Simulation summary

a-HfO₂ with OH coverage of 6.7 nm⁻², surface Hf atom (bonded to 7 O and H; 3.7 Å below the adsorbate-free surface's top heavy atom) beside intact adsorbed AlHMe2, adsorbed at a surface density of 0.84 × 10¹⁴ per cm² by PBEsol ΔSCF on r2SCAN+rVV10 geometries (remark: its lab check passed, but had no case like this; one small patch, and a learned potential made the glass; its calibration, in a metal, may not carry over; less sure for a transition metal in a compound) → Hf 4f7/2 core ionization energy (relative to the vacuum level of the surface with no adsorbate, calibrated using one experimental peak) 20.47 eV